When tetraisopropoxohafnium adsorbed on amorphous HfO2 with 6.7 OH per nm² (2.39 nm² cell) is calculated with transition-state theory on HSE06-D3(BJ)//r2SCAN+rVV10 (remark: not checked against measurements; one patch of a glass that a learned potential made), the Arrhenius desorption activation energy of the intact molecule at 250 °C is 3.44 eV, the log10 of the rate constant for non-dissociative desorption in s⁻¹ at 150 °C is -17.6, the log10 of the rate constant for non-dissociative desorption in s⁻¹ at 250 °C is -9.7, the log10 of the rate constant for non-dissociative desorption in s⁻¹ at 350 °C is -4.4 and the log10 of the rate constant for non-dissociative desorption in s⁻¹ at 450 °C is -0.6.
When H2 adsorbed on a full inhibitor layer of thiophene (bound by thiophene → C4H3S* + ½ H2; 3.9 per nm²) on clean TiN(100) (A = 1.78 nm², P = 10 Pa) is calculated with transition-state theory on r2SCAN+rVV10 (remark: this method missed its lab check on layers' densities and losses), the log10 of the equilibrium fractional coverage of the molecular (non-dissociated) precursor state at 250 °C, ignoring its reactions is -8.3.
We ran transition-state theory on rev-vdW-DF2//r2SCAN+rVV10 on the reaction MoF6 → MoF5* + F* at a full inhibitor layer of butanal (bound by butanal → C4H7O* + ½ H2; 5.9 per nm²) on clean Mo(110) (A = 1.54 nm², P = 10 Pa) (remark: not checked against measurements; each molecule is taken to wait as the bound ion; from a constrained structure, not a true saddle; the adsorbed precursor is ionized, so this holds only at about one per cell; the inhibitors move aside, over an unknown barrier; the product can fall back, so it assumes a further step that takes 1 s; the top may be a constrained point on the way into the layer; with estimated vibrations) and found that its log10(r$_{net}$ / s⁻¹) per site at 250 °C, competing reactions neglected is -7.8, its log10(r$_{net}$ / s⁻¹) per site at 400 °C, competing reactions neglected is -8.4 and its log10(r$_{net}$ / s⁻¹) per site at 550 °C, competing reactions neglected is -9.1.
When tricarbonyl(trimethylenemethane)ruthenium adsorbed on a full inhibitor layer of benzenethiol (bound by PhSH → C6H5S* + ½ H2; 1.9 per nm²), less one molecule per cell, on clean Ru(0001) (cell footprint 1.57 nm²) is calculated with optB88-vdW//r2SCAN+rVV10 (remark: not checked against measurements), the adsorption energy for molecular (undissociated) adsorption, negative if favorable is -2.97 eV.
When the reaction [C8H18O3P]* + Mo(CO)6 → [C8H18O3P]Mo(CO)5* + CO at a full inhibitor layer of octylphosphonic acid (bound by OctPO3H2 + NH2* → PC8H18O3* + NH3; 4.3 per nm²) on a-Si$_{3}$N$_{4}$ slab terminated by NH$_{2}$ (4.3 nm⁻²) and NH (4.3 nm⁻²) (A = 1.16 nm², P = 10 Pa) is calculated with transition-state theory on rev-vdW-DF2//r2SCAN+rVV10 (remark: not checked against measurements; from a constrained structure, not a true saddle; its edge-sharing tetrahedra may be unusually reactive; one patch of a glass that a learned potential made; the slab has a lower form; with estimated vibrations), the Arrhenius parameter E$_{a}$ for the rate constant from the adsorbed state at 250 °C is 4.70 eV, the log10 of the first-order rate constant for reaction of the adsorbed species, in s⁻¹, at 250 °C is -33.0 and the log10 of the reaction probability per impingement at T = 250 °C is -46.8.
We ran rev-vdW-DF2//r2SCAN+rVV10 on dicarbonyl(methylcyclopentadienyl)(nitrosyl)molybdenum adsorbed on a full inhibitor layer of acetic acid (bound by AcOH + OH* → C2H3O2* + H2O; 3.4 per nm²) on amorphous SiO2 with 4.1 OH per nm² (1.45 nm² cell) (remark: not checked against measurements; one patch of a glass that a learned potential made; the slab has a lower form) and found that its adsorption energy for molecular (undissociated) adsorption, negative if favorable is -0.63 eV.
When the reaction W(CO)6 → W(CO)5* + CO* at a full inhibitor layer of aniline (bound by aniline → C6H6N* + ½ H2; 2.7 per nm²), less one molecule per cell, on bare W(110) (1.48 nm² cell) is calculated with rev-vdW-DF2//r2SCAN+rVV10 (remark: not checked against measurements; from a constrained structure, not a true saddle; the top may be a constrained point on the way into the layer), the energy of the transition state with respect to the separated reactants is -0.42 eV and the change in transition-state energy on inhibition, inhibited minus uninhibited, most favourable site on each surface is 4.20 eV.
We ran RPBE//r2SCAN+rVV10 on the reaction Hf(MeCp)2Me(OMe) → Hf(MeCp)2Me* + OMe* (Hf(MeCp)2Me(OMe) = methoxo(methyl)bis(methylcyclopentadienyl)hafnium) on bare C54-TiSi$_{2}$(001) slab (cell footprint 1.57 nm²) (remark: r2SCAN+rVV10 missed its lab check on barriers; a lower, reacted state exists; the saddle may be that of another motion; the slab has a lower form) and found that its surface reaction barrier starting from the adsorbed state is 0.50 eV.
When MoO2Cl2 adsorbed on a full inhibitor layer of butylphosphonic acid (bound by BuPO3H2 + OH* → PC4H10O3* + H2O; 1.4 per nm²) on amorphous WO3 with 4.1 OH per nm² (a model of tungsten's native oxide) (1.46 nm² cell) is calculated with r2SCAN+rVV10 (remark: one patch of a glass that a learned potential made), the nearest-neighbor distance from the molecule's Cl to surface H is 1.99 Å, the nearest-neighbor distance from the molecule's O to surface W is 2.20 Å, the nearest-neighbor distance from the molecule's Mo to surface O is 2.03 Å, the height of the precursor Mo atom above the topmost heavy atom of the undisturbed layer is -1.6 Å and the net Bader charge of the adsorbed molecule is -0.10 e.
We ran transition-state theory on rev-vdW-DF2//r2SCAN+rVV10 on the reaction O-[C6H12BO2]* + MoO2Cl2 → O-MoOCl2(O[C6H12BO2])* at a full inhibitor layer of pinacolborane (bound by HBpin + H* → BC6H12O2* + H2; 2.7 per nm²), less one molecule per cell, on amorphous Al2O3 with 7.2 OH per nm² (1.11 nm² cell, gas at 10 Pa) (remark: not checked against measurements; one patch of a glass that a learned potential made; the product can fall back, so it assumes a further step that takes 1 s; the slab has a lower form; with estimated vibrations) and found that its log10(r$_{net}$ / s⁻¹) per site at 250 °C, competing reactions neglected is -13.1, its log10(r$_{net}$ / s⁻¹) per site at 400 °C, competing reactions neglected is -13.4 and its log10(r$_{net}$ / s⁻¹) per site at 550 °C, competing reactions neglected is -13.6.
We ran transition-state theory on r2SCAN+rVV10 on the reaction O-H* + Mo(PhEt)2 → O-Mo(PhEt)(PhEt·H)* (Mo(PhEt)2 = bis(ethylbenzene)molybdenum) on native cobalt oxide, modelled as wurtzite CoO(0001) with 5.7 bridging OH/nm² (A = 1.40 nm², P = 10 Pa) (remark: this method missed its lab check on sticking probabilities; a lower path may exist; the product can fall back, so it assumes a further step that takes 1 s; with estimated vibrations) and found that its log10(r$_{net}$ / s⁻¹) per site at 150 °C, competing reactions neglected is -12.9, its log10(r$_{net}$ / s⁻¹) per site at 250 °C, competing reactions neglected is -13.2, its log10(r$_{net}$ / s⁻¹) per site at 350 °C, competing reactions neglected is -13.4 and its log10(r$_{net}$ / s⁻¹) per site at 450 °C, competing reactions neglected is -13.5.
We ran r2SCAN+rVV10 on the reaction AlCl3 → AlCl2* + Cl* at a full inhibitor layer of aniline (bound by aniline → C6H6N* + ½ H2; 5.4 per nm²), less one molecule per cell, on bare Cu(111) (1.48 nm² cell) (remark: not checked against measurements; from a constrained structure, not a true saddle; the top may be a constrained point on the way into the layer) and found that its energy of the transition state with respect to the separated reactants is -0.29 eV and its change in transition-state energy on inhibition, inhibited minus uninhibited, most favourable site on each surface is 1.15 eV.